Within r²SCAN+rVV10, C14H24LiP (P-1) is found to have an electron density of states mass of 1.3 m_e, an effective density of conduction states at 300 K of 3.7e+19 per cm³, a distance to the next conduction band of 0.23 eV, a hole mass of 17 m_e, a hole density of states mass of 9.2 m_e and an effective density of valence states at 300 K of 7e+20 per cm³.

monoclinic gallium rhodium oxide GaRh3O6 (#10) was studied in r²SCAN, where its net magnetic moment equals 0.0 μB/atom.

Within r²SCAN, orthorhombic tantalum vanadium boride TaV2B (#63) is found to have a nearest neighbours (V–B) of 2.24 Å and a nearest neighbours (Ta–B) of 2.47 Å.

tetragonal Hf-Co-Au compound Hf4CoAu (#123) was studied in r²SCAN, where its states at the Fermi level equals 0.65 per eV per atom.

Cs6ReP4 (P63mc) was studied in r²SCAN+rVV10, where its electrons outside the atoms per formula unit equals 0.08.

Within r²SCAN, tetragonal Sr2AgCuS2F2 (#115) is found to have a density of 5.21 g/cm³.

triclinic C13H10BrN3O3 (#2) was studied in r²SCAN+rVV10, where its volume equals 10 Å³/atom.

Within r²SCAN+rVV10, KSrSmBr6 (P-31c) is found to have an electrons per atom (filled shells, K 3p) of 6.0, a band centre from the valence band top (filled shells, K 3p) of -11.62 eV, an electrons per atom (filled shells, Sm 5d) of 1.7, an electrons per atom (filled shells, Br 4p) of 5.6 and a band centre from the valence band top (filled shells, Br 4p) of -1.02 eV.

Within r²SCAN, orthorhombic LaBi2IO8 (#65) is found to have a mean electron effective mass of 0.87 m_e.

Within r²SCAN+rVV10, orthorhombic calcium lead sulfide CaPb3S4 (#65) is found to have an electron mass (along a) of 0.15 m_e, an electron mass (along c) of 0.16 m_e and an electron mass (along b) of 0.60 m_e.

rhombohedral thallium molybdenum sulfide Tl2Mo9S11 (#148) was studied in r²SCAN, where its electrons per atom (filled shells, Tl 6s) equals 1.9, its band centre from the Fermi level (filled shells, Tl 6s) equals -5.03 eV, its electrons per atom (filled shells, Tl 6p) equals 0.9, its electrons per atom (filled shells, Mo 4d) equals 5.1, its band centre from the Fermi level (filled shells, Mo 4d) equals -2.67 eV and its electrons per atom (filled shells, S 3p) equals 4.5.

monoclinic gadolinium palladium oxide Gd5Pd2O12 (#12) was studied in r²SCAN, where its states at the Fermi level equals 0.47 per eV per atom.